Ba₂ZnH₆ [P3̄m1], (0001)-plane biaxial strain: +1.2%
functional: r2SCAN
strain energy per atom: 1.338 meV per atom
⟨σ∥⟩ (tension positive): 1.313 GPa

hexagonal Pd2Ge [P-62m], -3% biaxial strain in the (0001) plane
functional: HSE06
lowest optical-branch frequency at the BZ center (negative for an imaginary mode): 65.38 cm-1